Computed values

[PBE] In3PSb2 (space group P3m1, #156): density of states within about 0.2 eV of the Fermi level = 0.065 states/eV per atom
[PBE] CuO (space group P42/mmc, #131), +3% (001) biaxial strain, out-of-plane dimension fixed: density of states within about 0.2 eV of the Fermi level = 0.556 states/eV per atom, mean Fermi velocity = 2.984 10⁵ m/s, energy relative to the unstrained cell = 12.13 meV/atom
[PBEsol] SnSi3Ge4 (space group P3m1, #156): density of states within about 0.2 eV of the Fermi level = 0.092 states/eV per atom
[PBEsol] LaAu (space group Cmcm, #63): density of states within about 0.2 eV of the Fermi level = 0.725 states/eV per atom, mean Fermi velocity = 4.359 10⁵ m/s
[LDA] CuCl2 (space group Fm-3m): density of states within about 0.2 eV of the Fermi level = 1.321 states/eV per atom, mean Fermi velocity = 2.130 10⁵ m/s
[PBE] FeB-type YNi (space group Pnma, #62), shear strain of +3.38% between the [010] and [001] directions: density of states within about 0.2 eV of the Fermi level = 0.752 states/eV per atom, energy relative to the unstrained cell = 2.606 meV/atom, shear stress = 1.273 GPa
[revPBE] MnAu2 (space group I4/mmm), +3% biaxial strain in the (001) plane: density of states within about 0.2 eV of the Fermi level = 0.342 states/eV per atom, mean Fermi velocity = 7.710 10⁵ m/s, spin polarisation near the Fermi level = -8.52 %, largest spin moment on one atom = 3.915 μB; vs lab value: unstrained MnAu2 (CaC2 type, I4/mmm): ordered moment = 3 μB (for Mn)
[PBEsol] η2-AlCu, +2% (001) biaxial strain: density of states within about 0.2 eV of the Fermi level = 0.208 states/eV per atom, energy relative to the unstrained cell = 7.275 meV/atom, mean in-plane stress, positive in tension = 4.399 GPa
[PBE] NaHg2 (space group Fd-3m, #227), same cell size and shape as NaAg2 (remark: doubtful): density of states within about 0.2 eV of the Fermi level = 0.299 states/eV per atom
[PBE+D3(BJ)] Ti2CS2 (space group I4/mmm, #139) (remark: doubtful): density of states within about 0.2 eV of the Fermi level = 0.250 states/eV per atom
[SCAN] Pt3PdGe2Si2 (space group Pm): density of states within about 0.2 eV of the Fermi level = 0.231 states/eV per atom
[r2SCAN] LiPtIn2 (space group Fm-3m): density of states within about 0.2 eV of the Fermi level = 0.231 states/eV per atom, mean Fermi velocity = 11.77 10⁵ m/s
[LDA] Ni3Si (space group Fm-3m, #225): density of states within about 0.2 eV of the Fermi level = 0.655 states/eV per atom, mean Fermi velocity = 4.620 10⁵ m/s
[PBE] ZrTaC2 (space group P4/mmm), +1.6% biaxial strain in the (001) plane: density of states within about 0.2 eV of the Fermi level = 0.291 states/eV per atom, mean Fermi velocity = 7.441 10⁵ m/s, energy relative to the unstrained cell = 11.35 meV/atom, mean in-plane stress, positive in tension = 9.412 GPa
[PBEsol] Ti4CN3 (space group Cmmm, #65), -0.8% (010) biaxial strain: density of states within about 0.2 eV of the Fermi level = 0.349 states/eV per atom, energy relative to the unstrained cell = 2.827 meV/atom, mean in-plane stress, positive in tension = -5.916 GPa
[PBEsol] Cu2GaAl2 (space group P3m1, #156): density of states within about 0.2 eV of the Fermi level = 0.314 states/eV per atom
[r2SCAN] NiAuSn8 (space group C222, #21), +2% (001) biaxial strain: density of states within about 0.2 eV of the Fermi level = 0.418 states/eV per atom, mean in-plane stress, positive in tension = 2.071 GPa
[MS2] WTaNbC3 (space group P3m1, #156): density of states within about 0.2 eV of the Fermi level = 0.379 states/eV per atom
[PBE] bcc Ni: density of states within about 0.2 eV of the Fermi level = 1.647 states/eV per atom, mean Fermi velocity = 2.657 10⁵ m/s, spin polarisation near the Fermi level = -67.37 %, largest spin moment on one atom = 0.582 μB; vs lab value: Ni (fcc, Fm-3m): ordered moment = 0.6 μB (for Ni, 0 K, neutron diffraction)
[PBE] Pt6GaAs (space group P4/mmm, #123): density of states within about 0.2 eV of the Fermi level = 0.715 states/eV per atom
[PBEsol] MgMo4Al (space group C2/m, #12), +2.4% (001) biaxial strain: density of states within about 0.2 eV of the Fermi level = 0.760 states/eV per atom, energy relative to the unstrained cell = 12.72 meV/atom, mean in-plane stress, positive in tension = 5.445 GPa
[revTPSS] orthorhombic PtSi (space group Pnma, #62): density of states within about 0.2 eV of the Fermi level = 0.222 states/eV per atom
[PBEsol] Cr3TlB4 (space group Pmmm, #47): density of states within about 0.2 eV of the Fermi level = 0.638 states/eV per atom, spin polarisation near the Fermi level = 0.33 %, largest spin moment on one atom = 0.323 μB
[PBE] RhTe2 (space group Pnnm) (remark: doubtful: the average over energy may be far from the value at the Fermi level itself, and can even change the other way): density of states within about 0.2 eV of the Fermi level = 0.769 states/eV per atom
[r2SCAN] L12 Pt3Ga (space group Pm-3m): density of states within about 0.2 eV of the Fermi level = 0.639 states/eV per atom, mean Fermi velocity = 3.653 10⁵ m/s
[PBEsol] MnFe4Co2 (space group Fmm2, #42), +1.6% (001) biaxial strain: density of states within about 0.2 eV of the Fermi level = 1.048 states/eV per atom, spin polarisation near the Fermi level = -6.86 %, largest spin moment on one atom = 2.630 μB
[PBE] Cs2LiInI6 (space group P4/mmm, #123), pressurized to 1 GPa: density of states within about 0.2 eV of the Fermi level = 0.236 states/eV per atom
[r2SCAN] Ta2N (space group P-3m1, #164): density of states within about 0.2 eV of the Fermi level = 0.387 states/eV per atom, mean Fermi velocity = 6.603 10⁵ m/s
[rVV10] B2 AuMn (remark: not the ground state): density of states within about 0.2 eV of the Fermi level = 0.627 states/eV per atom, mean Fermi velocity = 5.825 10⁵ m/s, spin polarisation near the Fermi level = -46.78 %, shear modulus (Hill average) = 31.79 GPa, Young's modulus (Hill average) = 87.10 GPa, elastic constant C11 = 127.2 GPa
[r2SCAN+rVV10] Pb3C2Ge (space group P3m1, #156): density of states within about 0.2 eV of the Fermi level = 0.203 states/eV per atom
[r2SCAN] FeCr3C4 (space group Pmmm, #47): density of states within about 0.2 eV of the Fermi level = 0.459 states/eV per atom, spin polarisation near the Fermi level = 3.20 %, largest spin moment on one atom = 2.177 μB
[r2SCAN+rVV10] PbHgO2 (space group Pmma): density of states within about 0.2 eV of the Fermi level = 0.186 states/eV per atom